compound & symmetry & case & theory & remark & result \\
\hline
Ni3 Sn1 & P6₃/mmc & (0001)-oriented surface, 6.3 Å film & RPBE & doubtful: it includes the strain energy of another functional's geometry & surface energy 1.09 J/m2 \\
double perovskite Cs₂InBiCl₆ & - & - & hybrid DFT (HSE06) & - & calculated band gap 1.87 eV \\
MnP-type PtGe & Pnma & - & r2SCAN+rVV10 & - & density of states within about 0.2 eV of the Fermi level 0.235 states/eV per atom \\
Cu3Au-type VPt₃ & - & (1 1 1)-oriented surface, 11.3 Å film & DFT (r2SCAN) & - & magnetic moment 0.28 μB/atom \\
Mn3Ir & P63/mmc & (10-10) surface, 8.9 Å film & RPBE & doubtful & work function 4.70 eV \\
pyrite-type OsS₂ & Pa-3 & P substitutional on S (P_S), 1 in 32 & DFT (PBEsol) & doubtful & density of states within about 0.4 eV of the Fermi level 0.169 states/eV per atom \\
GaSb & - & (110) film, about 9 Å thick & HSE06@PBE & - & calculated band gap 0.97 eV \\
Al3 Cu1 Ti1 & P3m1 & (11-20)-oriented surface, 4.2 Å film & DFT (PBEsol) & - & work function 4.18 eV \\